Simulation summary

Formula & Symmetry & Case & Method & Remark & Result \\
\hline
monoclinic HfO2 & P21/c & Si on Hf's site next to interstitial O, in its lowest form at each charge & r2SCAN & not checked against measurements & (0/−2) level relative to the valence band maximum 1.60 eV; pressure coefficient of the (0/-2) charge transition level with respect to the valence band edge -24 meV/GPa; pressure coefficient of the depth of the (0/-2) charge transition level below the conduction band edge 29 meV/GPa \\
one Pt atom on free-standing monolayer h-BN with a six-atom hole (one ring) whose 6 rim atoms each carry one H & - & at the transition state for passing through & r2SCAN+rVV10 & the highest hop lies on one face, not in the crossing & out-of-plane distance from the centre plane of the sheet 1.68 Å; Bader charge of Pt -0.07 e; Pt magnetic moment (Hirshfeld) 0.03 Bohr magnetons; net spin magnetization 0 Bohr magnetons; shortest Pt-N distance 2.23 Å; shortest Pt-B distance 2.31 Å \\
aqueous wet-etch step in which NH3 breaks the Si-F bond of Si(SiH3)3-F (a cluster model for silicon previously etched with a halogen) & - & 3 further explicit waters, etchant at 1 mol/L, associative path & LC-ωPBE-D3(BJ)/SMD//B3LYP-D4 & this method missed its lab check; the change with temperature is unreliable & log10 of the Eyring rate constant per bond (s⁻¹) at 80 °C and 1 M etchant 0.4 \\
C diffusion along the (10-12)[1-210] symmetric tilt grain boundary in hcp Ru & - & - & RPBE & the same calculation in r2SCAN missed its lab check & segregation energy from the energetically most favorable site in bulk ruthenium (negative if exothermic) -0.70 eV \\